{"formula": "rhombohedral Pb2Sn2MgSe5", "sg": "R3m, #160", "case": "lattice fixed to that of Pb2Sn2MgS5", "xc": "optB88-vdW", "near-Fermi-level density of states (DOS, window half-width ≈ 0.2 eV) [states/eV per atom]": 0.025}
{"formula": "Au3Ni4In2", "sg": "C2/m", "xc": "DFT-PBEsol", "near-Fermi-level density of states (DOS, window half-width ≈ 0.2 eV) [states/eV per atom]": 0.521}